First-principles data

Calculations on HfCl4 adsorbed on a full inhibitor layer of pyrrole (bound by pyrrole → C4H4N* + ½ H2; 4.7 per nm²), less one molecule per cell, on pristine W(110) (in-plane cell area 1.48 nm²) with rev-vdW-DF2//r²SCAN+rVV10 (remark: not checked against measurements) yield an E_ads of the molecule (negative = bound) of -1.22 eV.
Calculations on thiophene adsorbed on pristine Cu(111) (in-plane cell area 0.88 nm²) with rev-vdW-DF2//r²SCAN+rVV10 (remark: this method missed its lab check on desorption) yield an E_ads of the molecule (negative = bound) of -0.59 eV.